Simulation summary

We ran r2SCAN-L on Cs2TaBr4I2 (space group I4/mmm) (remark: doubtful: a missing or small moment may come from starting with too little spin, or none) and found that its mean density of states in a window of roughly ±0.2 eV centred on E_F is 1.126 states/eV per atom.
When Zr2IrRu3 (space group R-3m) (-0.75% biaxial strain in the (0001) plane) is calculated with rMS-RPBEl (remark: doubtful: the average over energy may be far from the value at the Fermi level itself, and can even change the other way), the mean density of states in a window of roughly ±0.2 eV centred on E_F is 1.068 states/eV per atom.
When CoPd4NiSn2 (space group Amm2) (on the lattice of AuPd4NiSn2) is calculated with DFT (PBEsol), the mean density of states in a window of roughly ±0.2 eV centred on E_F is 0.840 states/eV per atom, the spin polarization near the Fermi level is -46.14 % and the largest local magnetic moment (spin contribution) is 1.510 μB.
When Cd5S2SeTe2 (space group I4mm) is calculated with mTASK, the mean density of states in a window of roughly ±0.2 eV centred on E_F is 0.100 states/eV per atom.
When HfNiSi3 (space group Cmmm) is calculated with r2SCAN meta-GGA, the mean density of states in a window of roughly ±0.2 eV centred on E_F is 0.176 states/eV per atom.
When Li3In (space group I4/mmm) is calculated with LDA+SOC, the mean density of states in a window of roughly ±0.2 eV centred on E_F is 0.406 states/eV per atom and the average electron speed at the Fermi level is 8.169 10⁵ m/s.
When Au3AgIn3Sb2 (space group I-4m2) is calculated with r2SCAN+SOC, the mean density of states in a window of roughly ±0.2 eV centred on E_F is 0.284 states/eV per atom.
When Mg2CoSn (space group P63/mmc) (+1% biaxial strain in the (0001) plane, other dimensions held) is calculated with DFT (PBEsol), the mean density of states in a window of roughly ±0.2 eV centred on E_F is 0.604 states/eV per atom, the strain-induced change in total energy is 2.802 meV atom⁻¹ and the mean biaxial stress (tension positive) is 2.305 GPa.
When Zn2LaAuTe4 (space group P2/m) is calculated with vdW-DF2, the mean density of states in a window of roughly ±0.2 eV centred on E_F is 0.164 states/eV per atom.
We ran HSE06 hybrid DFT on HfTa5Si4 (space group P4/m) and found that its mean density of states in a window of roughly ±0.2 eV centred on E_F is 0.370 states/eV per atom.
When Nb2AlC MAX phase (space group P63/mmc) (+2.4% shear strain between [1-100] and [11-20]) is calculated with optPBE-vdW, the mean density of states in a window of roughly ±0.2 eV centred on E_F is 0.413 states/eV per atom, the strain-induced change in total energy is 2.810 meV atom⁻¹ and the σ_shear is 2.492 GPa.
We ran DFT (PBEsol) on V5CoSi2 (space group P-4m2) (+3.6% uniaxial strain along [110]) and found that its mean density of states in a window of roughly ±0.2 eV centred on E_F is 0.778 states/eV per atom, its strain-induced change in total energy is 14.49 meV atom⁻¹ and its uniaxial stress (tension positive) is 10.58 GPa.
We ran DFT-LDA on K2AlF6 (space group P-3m1) (at 5 GPa) and found that its mean density of states in a window of roughly ±0.2 eV centred on E_F is 1.343 states/eV per atom.
When InBN2 (space group P-6m2) (on the lattice of GaBN2) is calculated with LAK, the mean density of states in a window of roughly ±0.2 eV centred on E_F is 0.207 states/eV per atom and the average electron speed at the Fermi level is 3.901 10⁵ m/s.
When TaSe2 (tantalum diselenide) (space group R-3m) (on the lattice of TaS2) is calculated with BEEF-vdW, the mean density of states in a window of roughly ±0.2 eV centred on E_F is 0.497 states/eV per atom.
We ran DFT (PBEsol) on a two-dimensional (2D) nanosheet of Re2MoS6 and found that its mean density of states in a window of roughly ±0.2 eV centred on E_F is 0.803 states/eV per atom.
We ran r2SCAN meta-GGA on V4GaGe (space group P4/mmm) and found that its mean density of states in a window of roughly ±0.2 eV centred on E_F is 0.713 states/eV per atom.
We ran DFT-LDA on AgAu2CuIn2 (space group P3m1) and found that its mean density of states in a window of roughly ±0.2 eV centred on E_F is 0.277 states/eV per atom.
When CaCoPd2Ga4 (space group R-3m) (on the lattice of CaCoNi2Ga4) is calculated with r2SCAN meta-GGA, the mean density of states in a window of roughly ±0.2 eV centred on E_F is 0.459 states/eV per atom.
We ran vdW-DF on Sc3PBi2 (space group P-3m1) and found that its mean density of states in a window of roughly ±0.2 eV centred on E_F is 0.284 states/eV per atom.
We ran r2SCAN meta-GGA on TiMo5Ir2 (space group P-4m2) and found that its mean density of states in a window of roughly ±0.2 eV centred on E_F is 0.932 states/eV per atom.
We ran DFT (PBEsol) on HfRhAgSn (space group F-43m) (on the lattice of TiRhAgSn) and found that its mean density of states in a window of roughly ±0.2 eV centred on E_F is 0.264 states/eV per atom, its average electron speed at the Fermi level is 3.123 10⁵ m/s, its elastic stiffness coefficient c11 is 207.9 GPa, its elastic stiffness coefficient c12 is 223.8 GPa and its elastic stiffness coefficient c44 is 89.38 GPa.
We ran r2SCAN meta-GGA on Cs2RuCl5Br (space group I4mm) (+0.75% uniaxial strain along [100]) and found that its mean density of states in a window of roughly ±0.2 eV centred on E_F is 0.552 states/eV per atom, its spin polarization near the Fermi level is -100 %, its largest local magnetic moment (spin contribution) is 1.507 μB, its strain-induced change in total energy is 0.029 meV atom⁻¹ and its uniaxial stress (tension positive) is 0.138 GPa.
When Rb2CuMnCl6 (space group P-3m1) is calculated with DFT (PBEsol), the mean density of states in a window of roughly ±0.2 eV centred on E_F is 0.424 states/eV per atom, the spin polarization near the Fermi level is 97.72 % and the largest local magnetic moment (spin contribution) is 3.839 μB.
We ran r2SCAN+SOC on Ti3SiC (space group Cmcm) and found that its mean density of states in a window of roughly ±0.2 eV centred on E_F is 0.586 states/eV per atom.
We ran DFT-LDA on WMn2AlB4 (space group Pmmm) and found that its mean density of states in a window of roughly ±0.2 eV centred on E_F is 0.522 states/eV per atom, its spin polarization near the Fermi level is 24.47 % and its largest local magnetic moment (spin contribution) is 0.988 μB.
When W3Ta7 (space group C2/m) (on the lattice of Nb3Ta7) is calculated with r2SCAN meta-GGA, the mean density of states in a window of roughly ±0.2 eV centred on E_F is 0.954 states/eV per atom.
When CaTiIrAl (space group P4/nmm) (-1.5% biaxial strain in the (110) plane) is calculated with DFT-LDA (remark: doubtful: the average over energy may be far from the value at the Fermi level itself, and can even change the other way), the mean density of states in a window of roughly ±0.2 eV centred on E_F is 0.343 states/eV per atom.
We ran DFT (PBEsol) on Co3Ni4 (space group R3) (+1.5% shear strain between [1-100] and [0001]) and found that its mean density of states in a window of roughly ±0.2 eV centred on E_F is 1.128 states/eV per atom, its spin polarization near the Fermi level is -71.44 %, its largest local magnetic moment (spin contribution) is 1.630 μB, its strain-induced change in total energy is 0.768 meV atom⁻¹ and its σ_shear is 1.571 GPa.
When simple cubic silicon (+1.5% biaxial strain in the (001) plane) is calculated with GFN1-xTB (tight binding), the mean density of states in a window of roughly ±0.2 eV centred on E_F is 0.643 states/eV per atom, the average electron speed at the Fermi level is 8.002 10⁵ m/s, the strain-induced change in total energy is 5.497 meV atom⁻¹ and the mean biaxial stress (tension positive) is 3.402 GPa.
When Sc2FeRu3C2P2 (space group Cm) (-1.6% biaxial strain in the (100) plane) is calculated with vdW-DF2, the mean density of states in a window of roughly ±0.2 eV centred on E_F is 0.426 states/eV per atom.
When PtNiGeSi (space group P4mm) is calculated with r2SCAN+rVV10, the mean density of states in a window of roughly ±0.2 eV centred on E_F is 0.221 states/eV per atom and the average electron speed at the Fermi level is 6.474 10⁵ m/s.